Calculated properties

Task: estimate the HSE result for CoPd3 (space group Pm-3m) (remark: without LO-TO splitting).
Answer: highest optical phonon frequency at Γ 220 cm^-1

Task: estimate the r²SCAN result for zinc-blende ZnS (space group F-43m) (-2% biaxial strain in the (111) plane).
Answer: E_strained − E_unstrained 8.462 meV per atom and half-trace of the in-plane stress tensor (compression negative) -3.464 GPa

Task: estimate the HSE result for CoHf4Ru (space group I422).
Answer: average DOS within approximately ±0.2 eV of the Fermi level 0.605 states/eV per atom, G_VRH 42.94 GPa, Hill-averaged Young's modulus 117.3 GPa, c11 207.2 GPa, c12 174.8 GPa and c13 72.05 GPa

Task: estimate the GLLB-SC result for SnGeSi4 (space group I-4m2).
Answer: mh* (harmonic average over directions) 0.173 m_0